Simulation summary

Ba2AgZn4Ge3 (space group P-4m2), neutral Zn vacancy (site 2 of 3), 40-atom cell, from the pure elements / PET-OMAD-S (machine-learned potential) / formation energy: 0.99 eV
Au8 Ca1 Pd4 (space group C2/m), neutral interstitial oxygen, pure-element reservoirs, 26-atom supercell / r²SCAN+rVV10 / formation energy: -0.59 eV
Li3H3N2 (space group Pm), neutral N interstitial, 32-atom cell, from the pure elements / LDA (remark: doubtful: it includes the strain energy of another functional's geometry) / formation energy: 1.42 eV
Ge11 Si1 (space group P-4m2), neutral silicon vacancy defect, 48-atom simulation cell, Ge-rich chemical potentials / PBEsol / formation energy: 2.27 eV
Co1 Cs2 Pd2 S4 (space group Fmmm), neutral cesium vacancy defect, pure-element reservoirs, 36-atom supercell / PBEsol / formation energy: 2.23 eV
YAl6 (space group P4/nbm), neutral O interstitial, 28-atom cell, Al-rich / vdW-DF-C09 (remark: doubtful: it includes the strain energy of another functional's geometry) / formation energy: -3.75 eV
Ca2 La1 N4 Ta1 (space group Pmn2₁), neutral calcium-on-tantalum antisite, pure-element reservoirs, 32-atom supercell / r²SCAN / formation energy: 7.91 eV
Ni1 Sc1 Zn3 (space group Pm-3m), neutral zinc-on-nickel antisite, pure-element reservoirs, 30-atom supercell / HSE06 (remark: doubtful: it includes the strain energy of another functional's geometry) / formation energy: 0.26 eV
Al3 As7 Ga3 In1 (space group R3m), neutral indium-on-gallium antisite (site 1 of 3), pure-element reservoirs, 42-atom supercell / PET-OMat-S+D3(BJ) (machine-learned potential) / formation energy: 0.32 eV
H1 La1 O1 (space group F-43m), neutral interstitial lithium, pure-element reservoirs, 24-atom supercell / MACE-MPA-0 (machine-learned potential) / formation energy: 1.12 eV
Bi1 Cl5 Cs2 (space group I4mm), neutral bismuth vacancy defect, pure-element reservoirs, 32-atom supercell / HSE06 / formation energy: 5.41 eV
Pd3NiSi4 (space group Pm), neutral Ni vacancy, 32-atom cell, from the pure elements / r²SCAN / formation energy: 1.84 eV
Nb3 Se5 (space group P1), neutral niobium vacancy defect (site 5 of 6), 48-atom simulation cell, Nb-rich chemical potentials / r²SCAN+SOC (remark: doubtful: it includes the strain energy of another functional's geometry) / formation energy: 3.80 eV
LaZnAl (space group Imm2), neutral Zn-on-La antisite (site 1 of 2), 24-atom cell, from the pure elements / HSE06 (remark: doubtful: it includes the strain energy of another functional's geometry) / formation energy: 2.17 eV
Si1 Zn1 Zr2 (space group Amm2), neutral zirconium vacancy defect (next to 3 Si and 4 Zn), pure-element reservoirs, 28-atom supercell / N12 (remark: doubtful: it includes the strain energy of another functional's geometry) / formation energy: 4.27 eV
Y4In2O (space group I4/mmm), neutral Y-on-In antisite, 35-atom cell, from the pure elements / r²SCAN / formation energy: 3.61 eV